{"compound": "TlNi3S3", "space_group": "P63/m", "system": "(21-30) surface, no spin", "method": "r2SCAN", "remark": "perhaps lowered by a distortion", "surface energy γ [J m⁻²]": 0.2}
{"compound": "ordered CdSe0.25S0.75", "space_group": "P-43m", "system": "(110) face", "method": "r2SCAN", "surface energy γ [J m⁻²]": 0.4}